scalar-relativistic r²SCAN run on pair of neutral W and Os atoms in vacuum, lowest electronic state found, relative to the separate atoms (remark: not checked against measurements; lacks spin-orbit coupling, which matters here) finished: interaction potential at an internuclear distance of 1.1 Å = 164.0 eV, interaction potential at an internuclear distance of 1.2 Å = 97.38 eV, interaction potential at an internuclear distance of 1.3 Å = 56.56 eV, interaction potential at an internuclear distance of 1.4 Å = 31.21 eV, interaction potential at an internuclear distance of 1.5 Å = 15.72 eV, interaction potential at an internuclear distance of 1.6 Å = 6.390 eV
ωB97M-V//ωB97X-D3(BJ) run on PdO⁺ formation from gas-phase PdOBr (e⁻ + PdOBr → PdO⁺ + Br + 2e⁻) (remark: not checked against measurements) finished: thermodynamic energy threshold E_thr at 0 K = 11.16 eV
rev-vdW-DF2 run on CHCO* → CHC* + O* on Cu(111) (remark: this method missed its lab check) finished: transition-state energy relative to the adsorbed reactant = 2.31 eV
LAK on r²SCAN geometries run on In-Ga-Zn oxide (amorphous, 1:1:2 metal atomic ratio), In atom (neighbours O at 2.02, 2.06 and 2.06 Å; H at 1.79 Å; nearest metal Ga at 3.16 Å; 1.79 Å from the defect) at an O vacancy holding two H (charge 0; as two H on metals; the missing O was bonded to 1 In, 1 Ga and 2 Zn; nearest metals In at 1.9 Å, Zn at 2.4 Å, Zn at 2.4 Å, Ga at 2.7 Å and Zn at 3.4 Å) (remark: such values missed their lab check, which had only other elements; a learned potential made the glass; includes a lasting rearrangement of the glass) finished: ¹¹⁵In quadrupolar coupling constant C_Q = -188 MHz, electric-field-gradient (EFG) asymmetry η = 0.76
r²SCAN+rVV10 run on bare Ir(111), C atom (bonded to H and 2 C, and to Ir of the surface; one of 2 alike) of intact adsorbed MgCp2, coverage 0.98 per nm² (remark: partly dissociated, with a bond stretched by over 18%) finished: length of the C–H bond = 1.10 angstrom, C–C bond length = 1.47 angstrom, adsorbate–surface C–Ir bond length = 2.19 angstrom, Δz above the uppermost heavy atom of the adsorbate-free surface = 2.3 angstrom
r²SCAN-D4/SMD//B3LYP-D4 run on the aqueous reaction H2O2 + Sn(OH)3(OGa(OH)2(H2O)) → Sn(OH)3(OOH) + Ga(OH)3(H2O), undissociated molecules at 1 mol/L in pure water, no explicit solvent (remark: checked against only a few measurements) finished: ΔG of reaction (25 °C) = 17.4 kJ/mol
r²SCAN+rVV10 run on clean Ta(110), etch step HBr(g) → Br (on 3 Ta) + H (on 3 Ta) (HBr breaking its H-Br bond), 1.23 nm² cell finished: ΔZPE of reaction (separated reactants → product) = 0.05 eV
r²SCAN+rVV10 run on hydrogen-passivated Ge(100)-2×1 surface with one hydrogen atom on each dimer atom, etch step (*Ge)GeF3 + HF(g) + HF(g) → *GeH + GeF4(g) + HF(g) (HF breaking the last Ge-Ge back bond, with a second HF as the proton's relay; once the site has reacted with 2 HF), 1.28 nm² cell (remark: its k-points omit Γ, so the gap may be too wide) finished: highest occupied level of the slab relative to the vacuum level before reaction = -5.47 eV, lowest unoccupied level of the slab relative to the vacuum level before reaction = -3.99 eV
harmonic transition-state theory on rev-vdW-DF2 run on CHCHCCHCH* → CHCHCCHC* + H* on Ni(111) (remark: this method missed its lab check on barriers) finished: log10(k1/s⁻¹), forward step, T = 200 °C = 6.6, log10(k1/s⁻¹), forward step, T = 300 °C = 7.8, log10(k1/s⁻¹), forward step, T = 400 °C = 8.6, log10 of the site-normalized backward rate constant in s⁻¹ at unit coverages, 300 °C = 8.0
rev-vdW-DF2 run on (-111) facet of monoclinic HfO₂ hydroxylated to 2.3 terminal and 2.3 bridging OH sites per nm², band of the O-H stretch of hydrogen-bonded OH bonded to two Hf (2 modes per cell) at the reacting site before the step OH* + EtSH → SEt* + H2O, 1.3 nm² cell finished: bond length averaged over the stretching bonds = 1.012 angstrom
optB88-vdW//r²SCAN+rVV10 run on a-Al₂O₃ (7.2 OH/nm²), reaction W(CO)6 → W(CO)5* + CO at a full inhibitor layer of (dimethylamino)trimethylsilane (bound by SiMe3(NMe2) + H* → SiC3H9* + C2H7N; 2.7 per nm²), 1.11 nm² cell (remark: not checked against measurements; one patch of a glass that a learned potential made; the slab has a lower form) finished: transition-state level, with the zero of energy at the separated reactants = 2.13 eV, activation energy from the adsorbed state = 2.97 eV, inhibitor-induced shift in transition-state energy (inhibited minus uninhibited surface, each at its best site) = 1.74 eV, reaction energy from the separated reactants to the adsorbed products = 1.93 eV, ΔE, separated reactants → separated products = 1.22 eV
rev-vdW-DF2 run on HI* on Si-terminated TiSi(210) (cell axes b < c < a) (remark: this method missed its lab check on binding energies) finished: harmonic ΔG_ads at 200 °C, 10 Pa = 0.41 eV, harmonic ΔG_ads at 300 °C, 10 Pa = 0.63 eV, harmonic ΔG_ads at 400 °C, 10 Pa = 0.85 eV
r²SCAN+rVV10 run on one Re atom on free-standing pristine monolayer 1T-HfS2, at the transition state for passing through finished: out-of-plane distance from the center plane of the sheet = 0.42 angstrom, Bader partial charge of rhenium = 0.16 e, Hirshfeld atomic spin moment, Re = 0.58 μB, net spin magnetization = 1 μB, shortest rhenium–sulfur distance = 2.36 angstrom, shortest rhenium–hafnium distance = 2.53 angstrom
PBE0-D3(BJ)//ωB97X-D3(BJ) run on the gas-phase dissociative ionization e⁻ + MoCl3(PMe3) → MoCl2(PMe3)⁺ + Cl + 2 e⁻ (remark: not checked against measurements; a ground state's spin is unsure) finished: thermodynamic energy threshold E_thr at 0 K = 10.40 eV
r²SCAN+rVV10 + harmonic transition-state theory on rescaled r²SCAN geometries and vibrations run on IrSi (Pnma), Nᵢ diffusion, in the slowest direction, along [100] (remark: not checked against measurements; reaching this path from the most stable site may cost more) finished: log10 diffusivity (m²/s, T = 100 °C) = -27.2, log10 diffusivity (m²/s, T = 400 °C) = -17.6, log10 diffusivity (m²/s, T = 800 °C) = -13.3, apparent activation energy of the diffusion coefficient at 400 °C = 1.58 eV, base-10 logarithm of the Arrhenius prefactor for diffusion in m²/s at 400 °C = -5.8
PBE0-D3(BJ) run on gas-phase reaction SiH3N(C(CH3)(NCH(CH3)2))(CH(CH3)2) → CH3CH(CH3)NC(CH3)NC(CH3)CH3 + SiH4 (remark: not checked against measurements) finished: enthalpy of reaction at 298 K = 139.4 kJ/mol, reaction entropy change, ΔSr, at 298 K and 1 bar = 167 J/(mol K)
DFT (r2SCAN) run on In-Ga-Zn oxide (amorphous, 3:1:2 metal atomic ratio), In atom (bonded to 5 O; to 6 O without the defect; 2.37 Å from the defect) at an O vacancy (charge 0; the missing O was bonded to 3 In and 1 Zn; nearest metals Zn at 1.5 Å, In at 2.0 Å, In at 2.4 Å, In at 2.7 Å and In at 3.4 Å) (remark: such values missed their lab check, which had only other elements; a learned potential made the glass; includes a lasting rearrangement of the glass) finished: ¹¹⁵In quadrupolar coupling constant C_Q = 342 MHz, electric-field-gradient (EFG) asymmetry η = 0.27
optB88-vdW//PBE0-D3(BJ) run on gas-phase reaction ScCl3 → ScCl2 + Cl (remark: not checked against measurements) finished: enthalpy of reaction at 298 K = 492.0 kJ/mol
transition-state theory on CCSD(T)//PBE0-D3(BJ) run on gas-phase reaction InEt3 + H2O → InEt2(OH) + C2H6 (remark: not checked against measurements; the barrier from the reactants' complex may be much higher) finished: log10 of the rate per molecule in s⁻¹ at a co-reactant partial pressure of 100 Pa and 200 °C = -2.1, log10 of the rate per molecule in s⁻¹ at a co-reactant partial pressure of 100 Pa and 300 °C = -1.3, log10 of the rate per molecule in s⁻¹ at a co-reactant partial pressure of 100 Pa and 400 °C = -0.7
HSE06-D3(BJ)//r²SCAN+rVV10 run on AlN(10-10) passivated with one NH₂ group per top-layer Al and one H atom per top-layer N, reaction N-AlMe(OiPr)* + N → N-AlMe(OCMe2)* + NH (hydrogen abstraction by a radical; following N-H* + AlMe2(OiPr) → N-AlMe(OiPr)* + CH4; the grafted Al is bonded to one N and one NH2 of the surface), 0.93 nm² cell (remark: not checked against measurements) finished: E(separated products) − E(separated reactants) = 0.36 eV, reaction energy from isolated reactants to adsorbed products (before desorption) = 0.11 eV, gaseous product desorption energy = 0.25 eV
DFT (PBEsol) run on substitutional Cl on Ni sites at the Σ3 (111)[1-10] STGB in CsCl-structured NiAl, 1.76 solute atoms per nm² (remark: not checked against measurements) finished: E_seg at the most stable site vs. the same site type in bulk NiAl (negative if bound) = -1.38 eV
r²SCAN with semicore states run on a-InGaZnO₄ model prepared by cooling at 270 K/ps, In atom (bonded to 6 O at 2.02 to 2.37 Å), defect-free, quenched sample 3 (remark: such values missed their lab check, which had only other elements; a learned potential made the glass) finished: ¹¹⁵In quadrupolar coupling constant C_Q = -243 MHz
r²SCAN-D4//ωB97X-D3(BJ) run on gaseous Si(NH2), name: amidosilicon (remark: not checked against measurements) finished: vertical ionization energy = 7.09 eV, adiabatic ionization energy = 7.03 eV
r²SCAN+rVV10 run on zinc-substituted zincblende Al₀.₆₇Sc₀.₃₃N with a cation-site dopant fraction of 18.8% balanced by vacancies at 6.25% of the nitrogen positions, stress-free, one quasi-random Al23Sc16Zn9N45 cell (remark: not checked against measurements) finished: cell length a = 4.597 angstrom